InGaZnO4 (IGZO) in #10, complex of a N atom occupying an O lattice site and a N atom occupying an O lattice site, Ga and Zn ordered in rows, charge +3, spin 1/2, on the O site with 2 Ga and 2 Zn at a mean 1.99 Å and the O site with 1 Ga and 3 In at a mean 2.15 Å, about Cs symmetry, nucleus: Zn with 3 O at 1.92 to 1.94 Å, 3.22 Å from the atom with the most spin, mean of 2 alike by DD-PBE0 on HSE06 geometries → C_Q(⁶⁷Zn) 47.5 MHz, Voronoi spin population of the atom 0.016 electrons
amorphous SiO2 with 4.1 OH/nm², reaction O-H* + Zr(NMe2)4 → O-Zr(NMe2)3* + HNMe2 (with further changes of bonds; Zr(NMe2)4 = tetrakis(dimethylamido)zirconium), in-plane cell area 1.45 nm², pressure of the gas 10 Pa by transition-state theory on ωB97M-V//r2SCAN+rVV10 (remark: not checked against measurements; an upper limit; one patch of a glass that a learned potential made; other bonds change too; the slab has a lower form) → E_a,des of the gaseous product at 250 °C (Arrhenius) 1.18 eV, common logarithm of k_des in s⁻¹ for the volatile product at 250 °C 6.0